With r2SCAN, we obtain for an O atom (of a hydroxyl; neighbours Zn at 2.07 Å (which has 4 O), In at 2.16 Å (5 O), In at 2.20 Å (6 O); H at 0.966 Å; 0.97 Å from the defect) at interstitial H (charge +1; as a hydroxyl; nearest metals Zn at 2.5 Å, Zn at 2.6 Å, In at 2.6 Å, In at 2.6 Å and Zn at 2.8 Å) in In-Zn-O in the amorphous phase (In:Zn at. ratio 1:2) (remark: not checked against measurements; a learned potential made the glass; without the cell's charged background, about 0.2 eV higher per unit of positive charge; with the core hole its sign may differ) an O 1s XPS binding energy shift (initial-state approximation) referenced to the mean of all O sites in the defect-free film of 1.38 eV and a ΔE$_B$(O 1s, initial state) with respect to the same site in the defect-free cell of 1.40 eV.

Calculations on the gas-phase electron-impact dissociative ionization HfCl(OH)$_3$ + e⁻ → Cl⁺ + Hf(OH)$_3$ + 2e⁻ with PBE0-D3(BJ)//ωB97X-D3(BJ) (remark: not checked against measurements) yield a thermochemical threshold at 0 K of 18.28 eV.

With rev-vdW-DF2//r2SCAN+rVV10, we obtain for the reaction [CO2]H* + RuO4 → [CO2]ORuO2(OH)* at a full inhibitor layer of HCOOH (bound by HCOOH + OH* → CHO2* + H2O; 4.1 per nm²) on amorphous SiO$_2$ film surface with an areal OH density of 4.1/nm² (slab cell with a surface area of 1.45 nm²) (remark: not checked against measurements; one patch of a glass that a learned potential made; the slab has a lower form) a reaction energy to the adsorbed products, relative to the separated reactants of -1.86 eV.

Calculations on Si replacing Ti in the TiN(001)/m-HfO$_2$(010)/TiN(001) stack with 3.7 additional O per square nanometre (outermost electrode layer at interface 1, site coordinated by 5 N + 1 O, 9.4×10¹³ cm⁻²) with PBEsol (remark: one site in one model; not checked against measurements) yield a defect formation energy at the electrode's Fermi energy, with chemical potentials taken from Si and hcp Ti of 2.92 eV.

With ωB97M-V//ωB97X-D3(BJ), we obtain for the gas-phase reaction RuO4 + SiH(OSiH3)3 → RuO2(OSi(OSiH3)3)(OH) (second reactant: a molecular model of a hydride; surface modeled: silica) (remark: not checked against measurements) a Δ$_r$H(298 K) of -399.6 kJ/mol, a ΔG of reaction at 100 °C and 1 bar of -344.8 kJ/mol, a ΔG of reaction at 200 °C and 1 bar of -329.3 kJ/mol, a ΔG of reaction at 300 °C and 1 bar of -313.9 kJ/mol and a ΔG of reaction at 400 °C and 1 bar of -298.5 kJ/mol.

Calculations on the reaction 2 Ni(CO)4(g) + SiH4(g) → Ni2Si(s) + 8 CO(g) + 2 H2(g) with optB88-vdW//rev-vdW-DF2 (remark: this method missed its lab check, putting depositions too far uphill) yield a ΔE$_{el}$ for the reaction of 3.92 eV, a reaction free energy ΔG(T = 200 °C, p$_i$ = 1 bar for each gas) of -0.92 eV, a reaction free energy ΔG(T = 300 °C, p$_i$ = 1 bar for each gas) of -1.84 eV and a reaction free energy ΔG(T = 400 °C, p$_i$ = 1 bar for each gas) of -2.75 eV.

Calculations on the etch step *Nb + *Cl → NbCl(g) (the Nb is an adatom, and takes Cl from the terrace) on Nb(110) with 0.8 Cl per nm² on its terrace (1.23 nm² cell) with rev-vdW-DF2//r2SCAN+rVV10 (remark: not checked against measurements; its electronic state is in doubt) yield a reaction energy excluding product desorption of 0.20 eV.

Calculations on the dissociation of SiHClI$_2$ into SiHClI and I in the gas phase with B2GP-PLYP-D3(BJ)//ωB97X-D3(BJ) (remark: not checked against measurements) yield a dissociation energy at 0 K of 3.03 eV.